DFT results

formula, case, theory, remark, phonon frequency (below which 50% of the heat is carried) [THz], phonon mean free path (below which 50% of the heat is carried) [nm]
3C-carborundum, "phosphorus-for-silicon substitution (P_{Si}), BTE-RTA, T = 300 K, q = +1, n_def = 1e20 cm⁻³, carrier-phonon scattering not included", r2SCAN + T-matrix and Boltzmann transport, this method missed its lab check on dopants that give free carriers; the defect's scattering is probably a little low, 5.2, 620